1. CrRh₃ in Pm3̄m, Ga replacing Rh, 1/24 substitution: GGA-PBEsol substitution energy -0.6 eV
2. LaMgSn₂ in I4̄2m, Sr replacing La (12-fold site), 1/8 substitution: GGA-PBEsol density of states N(E) averaged over approximately EF ± 0.4 eV 0.364 states/eV per atom
3. Y2NiZn in Fm-3m: TPSS density of states N(E) averaged over approximately EF ± 0.4 eV 0.703 states/eV per atom
4. C₃Ge₆Si₅ in Cm, neutral missing Si atom (site 5 of 5), supercell size: 28 atoms, reference: pure elements: MACE-MPA-0 (machine-learned potential) (remark: doubtful: it relaxed to a cell whose proportions differ from the given one's by over 8%) defect formation energy 0.9 eV
5. cinnabar-type HgO, Ti replacing Hg, 1/12 substitution: r²SCAN+rVV10 substitution energy -6.3 eV
6. Co₃Cu₂Ni in P6̄m2: GGA-PBEsol (remark: without LO-TO splitting) highest phonon wavenumber at q = 0 (without LO–TO splitting) 300 1/cm
7. Mg2Au4Sn in C2/m, neutral Sn vacancy, 42-atom cell: HISS density of states N(E) averaged over approximately EF ± 0.4 eV 0.248 states/eV per atom
8. MgHfCu4 in F-43m, Co substituting for Cu, 1 in 16: HSE12s density of states N(E) averaged over approximately EF ± 0.4 eV 0.397 states/eV per atom
9. Ta5Cu in P-1: GGA-PBEsol atomic volume 17 Å3/atom
10. La4SnPTe2 in P2/m, neutral La vacancy (next to 2 P, 1 Sn and 3 Te), 32-atom cell: GGA-PBEsol density of states N(E) averaged over approximately EF ± 0.4 eV 0.344 states/eV per atom
11. Pt₃Zn₂ in R3̄m, (0001) surface, 10.6 Å thick: HSE06 (remark: doubtful) WF 5.0 eV
12. CaScPt2Ga2 in P-3m1, neutral Sc-on-Pt antisite, 36-atom cell: r²SCAN density of states N(E) averaged over approximately EF ± 0.4 eV 0.556 states/eV per atom
13. PdS₄Sn in P2/m: rVV10 (remark: doubtful: it relaxed to a cell whose proportions differ from the given one's by over 8%) density of states N(E) averaged over approximately EF ± 0.2 eV 0.080 states/eV per atom
14. C₃HfZr₂ in I4/mmm: r²SCAN E_form -1.1 eV atom⁻¹
15. Ag₅In₄ in P1̄: r²SCAN+D3(BJ) atomic volume 20 Å3/atom
16. Pt₅Zn in P4/mmm: PET-OMat-S (machine-learned potential) C44 74.10 GPa, ν_VRH 0.382, vL (polycrystal) 3.940 km/s, transverse acoustic velocity vT in polycrystalline form 1.724 km/s, θD from elastic constants 233.6 K